Computed values

| crystal | system | method | result |
|---|---|---|---|
| aqueous [Ru(NH3)3(OH)(H2O)2]²⁺ | octahedral, doublet | B3LYP-D4/C-PCM with no outer waters | O-H bond length of the most positive H 0.972 Å; zero-point energy 478.8 kJ/mol; coordination number of Ru 6 |
| aqueous [In(HO2)3(H2O)3] | octahedral, singlet, ligand bound by 3 O, protonated at O ×3; ligand, in any protonation state: peroxide | B3LYP-D4/C-PCM with no outer waters | O-H bond length of the most positive H 0.972 Å; zero-point energy 326.1 kJ/mol; coordination number of In 6 |
| [PbCl(OH)(H2O)2] species in an aqueous medium | four-coordinate seesaw, total spin 0 | B3LYP-D4/C-PCM with no outer waters | O-H bond length of the most positive H 0.971 Å; zero-point energy 154.1 kJ/mol; coordination number of Pb 4 |
| aqueous [Mn(HO2)2(H2O)4]⁺ | octahedral, quintet, ligand bound by 2 O, protonated at O ×2; ligand, in any protonation state: peroxide | B3LYP-D4/C-PCM with no outer waters | O-H bond length of the most positive H 0.973 Å; zero-point energy 347.7 kJ/mol; coordination number of Mn 6 |
| aqueous species Co(C2H4NO2)(H2O)4⁺ | octahedral, quartet, ligand bound by 1 O on N and 1 carbonyl O, protonated at amide N; ligand, in any protonation state: acetohydroxamate | B3LYP-D4/C-PCM with no outer waters | O-H bond length of the most positive H 0.971 Å; zero-point energy 432.8 kJ/mol; coordination number of Co 6 |
| aqueous species Bi(HO2)(OH)(H2O)3⁺ | roughly square pyramidal, singlet, ligand bound by 1 O, protonated at O; ligand, in any protonation state: peroxide | B3LYP-D4/C-PCM with no outer waters | O-H bond length of the most positive H 0.973 Å; zero-point energy 263.0 kJ/mol; coordination number of Bi 5 |
| aqueous [BOF(OH)2]²⁻ | tetrahedral, singlet | B3LYP-D4/C-PCM with no outer waters | O-H bond length of the most positive H 0.966 Å; zero-point energy 92.7 kJ/mol; coordination number of B 4 |
| aqueous [Sc(NH3)(OH)(H2O)4]²⁺ | octahedral, singlet | B3LYP-D4/C-PCM with no outer waters | O-H bond length of the most positive H 0.971 Å; zero-point energy 382.2 kJ/mol; coordination number of Sc 6 |
| aqueous species Co(C4H4NO2)(H2O)5⁺ | octahedral, quartet, ligand bound by 1 amide N; ligand, in any protonation state: succinimidate | B3LYP-D4/C-PCM with no outer waters | O-H bond length of the most positive H 0.971 Å; zero-point energy 535.2 kJ/mol; coordination number of Co 6 |
| [Bi(HO2)2(H2O2)(OH)] species in an aqueous medium | distorted seesaw, singlet, ligand bound by 2 O and 1 OH, protonated at O ×3 and coordinated O; ligand, in any protonation state: peroxide | B3LYP-D4/C-PCM with no outer waters | O-H bond length of the most positive H 0.975 Å; zero-point energy 193.5 kJ/mol; coordination number of Bi 4 |
| aqueous-phase [Ni(NH3)(H2O)5]2+ | octahedral, S = 1 | B3LYP-D4/C-PCM with no outer waters | O-H bond length of the most positive H 0.971 Å; zero-point energy 424.2 kJ/mol; coordination number of Ni 6 |
| aqueous-phase [Al(C2H4NO2)(H2O)4]2+ | octahedral, singlet, ligand bound by 1 O on N and 1 carbonyl O, protonated at amide N; ligand, in any protonation state: acetohydroxamate | B3LYP-D4/C-PCM with no outer waters | O-H bond length of the most positive H 0.973 Å; zero-point energy 448.9 kJ/mol; coordination number of Al 6 |
| aqueous [Cr(NH3)5(H2O)]³⁺ | octahedral, quartet | B3LYP-D4/C-PCM with no outer waters | O-H bond length of the most positive H 0.973 Å; zero-point energy 579.8 kJ/mol; coordination number of Cr 6 |
| [Ni(C5H7O2)(OH)(H2O)3] species in an aqueous medium | octahedral, triplet, ligand bound by 2 carbonyl O; ligand, in any protonation state: acetylacetonate | B3LYP-D4/C-PCM with no outer waters | O-H bond length of the most positive H 0.971 Å; zero-point energy 516.6 kJ/mol; coordination number of Ni 6 |
| [FeCl(OH)(H2O)4] species in an aqueous medium | octahedrally coordinated, four unpaired electrons, S = 2 | B3LYP-D4/C-PCM with no outer waters | O-H bond length of the most positive H 0.971 Å; zero-point energy 284.4 kJ/mol; coordination number of Fe 6 |
| aqueous species Ni(NO2)(H2O)4⁺ | distorted octahedral, triplet, ligand bound by 2 O; ligand, in any protonation state: nitrite | B3LYP-D4/C-PCM with no outer waters | O-H bond length of the most positive H 0.972 Å; zero-point energy 288.1 kJ/mol; coordination number of Ni 6 |
| aqueous [AgCl(OH)]⁻ | linear, singlet | B3LYP-D4/C-PCM with no outer waters | O-H bond length of the most positive H 0.969 Å; zero-point energy 32.0 kJ/mol; coordination number of Ag 2 |
| [Cu(C7H3NO4)(H2O)2] species in an aqueous medium | square pyramidal, doublet, ligand bound by 2 carboxyl O and 1 ring N; ligand, in any protonation state: dipicolinate | B3LYP-D4/C-PCM with no outer waters | O-H bond length of the most positive H 0.972 Å; zero-point energy 379.3 kJ/mol; coordination number of Cu 5 |
| aqueous-phase [Co(CH4N2S)(H2O)5]2+ | octahedral, quartet, ligand bound by 1 S; ligand, in any protonation state: thiourea | B3LYP-D4/C-PCM with no outer waters | O-H bond length of the most positive H 0.972 Å; zero-point energy 487.3 kJ/mol; coordination number of Co 6 |
| aqueous-phase [Au(CH3N5)(OH)(H2O)2]2+ | square planar, singlet, ligand bound by 1 ring N, protonated at ring N; ligand, in any protonation state: 5-aminotetrazolate | B3LYP-D4/C-PCM with no outer waters | O-H bond length of the most positive H 0.979 Å; zero-point energy 345.9 kJ/mol; coordination number of Au 4 |
| [HfF(OH)3(H2O)2] species in an aqueous medium | S = 0 state in a distorted octahedral environment | B3LYP-D4/C-PCM with no outer waters | O-H bond length of the most positive H 0.971 Å; zero-point energy 224.1 kJ/mol; coordination number of Hf 6 |
| aqueous [Ce(HSO4)(H2O)7]²⁺ | square antiprismatic, doublet, ligand bound by 1 sulfuryl O, protonated at sulfuryl O; ligand, in any protonation state: sulfate | B3LYP-D4/C-PCM with no outer waters | O-H bond length of the most positive H 0.972 Å; zero-point energy 515.4 kJ/mol; coordination number of Ce 8 |
| aqueous [VOCl2(OH)(H2O)]⁻ | distorted trigonal bipyramidal, doublet | B3LYP-D4/C-PCM with no outer waters | O-H bond length of the most positive H 0.973 Å; zero-point energy 113.7 kJ/mol; coordination number of V 5 |
| aqueous-phase [Co(C2H4NO2)(H2O)4]2+ | octahedral, singlet, ligand bound by 1 amine N and 1 carboxyl O; ligand, in any protonation state: glycinate | B3LYP-D4/C-PCM with no outer waters | O-H bond length of the most positive H 0.975 Å; zero-point energy 464.1 kJ/mol; coordination number of Co 6 |